PBEsol + transition-state theory with r2SCAN vibrations predicts that aluminum-on-tantalum-site plus tantalum monovacancy pair in Al3Ta in I4/mmm (D0_22 structure) (remark: the same calculation in r2SCAN missed its lab check on diffusion in compounds) has a log10 D_defect (cm²/s) at 300 °C, in-plane (⊥ c) of -38.9. r2SCAN + transition-state theory with r2SCAN vibrations gives a vanadium interstitial in Al3V in I4/mmm (D0_22 structure) (remark: this method missed its lab check on diffusion in compounds; a lower path may exist; uses lower magnetic states in which it wasn't relaxed) a log10 D_defect (cm²/s) at 300 °C, in-plane (⊥ c) of -11.2. RPBE + transition-state theory with r2SCAN vibrations gives an Ir interstitial in IrSi in Pnma (remark: the same calculation in r2SCAN missed its lab check on diffusion in compounds; the perfect crystal would probably distort at 0 K; the crystal distorts easily, so it may depend on the cell) a lg D of the migrating defect in the [010] direction (b axis), D in cm² s⁻¹, 300 °C of -17.8. PBEsol + transition-state theory with r2SCAN vibrations predicts that Ni-Si divacancy in Ni3Si in Pm-3m (remark: the same calculation in r2SCAN missed its lab check on diffusion in compounds; uses lower magnetic states in which it wasn't relaxed) has a base-10 logarithm of the defect diffusivity in cm²/s at 300 °C of -10.8. PBEsol + transition-state theory with r2SCAN vibrations predicts that an Y interstitial in YSi in Cmcm (remark: the same calculation in r2SCAN missed its lab check on diffusion in compounds) has a base-10 logarithm of the a-axis defect diffusivity in cm²/s at 300 °C of -8.7. r2SCAN + transition-state theory with r2SCAN vibrations predicts that V_Ca–V_Si complex in CaSi in Cmcm (remark: this method missed its lab check on diffusion in compounds; uses lower magnetic states in which it wasn't relaxed) has a log10(D_defect,c / cm² s⁻¹) at 300 °C of -13.3. r2SCAN + transition-state theory with r2SCAN vibrations predicts that a Si interstitial in Rh2Si in Pnma (remark: this method missed its lab check on diffusion in compounds) has a lg D of the migrating defect in the [010] direction (b axis), D in cm² s⁻¹, 300 °C of -6.6. r2SCAN + transition-state theory with r2SCAN vibrations gives the Ni vacancy on Al/Ni-terminated CsCl-type NiAl(211) (ideal cut) (remark: this method missed its lab check on pure metals' adatoms) a log10 of the defect diffusion coefficient along [01-1] in cm²/s at 300 °C of -16.7, a log10 of the mass-transfer surface diffusivity δ_s·D_s in cm^3/s along [01-1] at 100 °C, stoichiometric composition of -35.5, a log10 of the mass-transfer surface diffusivity δ_s·D_s in cm^3/s along [01-1] at 300 °C, stoichiometric composition of -26.5 and a log10 of the mass-transfer surface diffusivity δ_s·D_s in cm^3/s along [01-1] at 400 °C, stoichiometric composition of -24.0.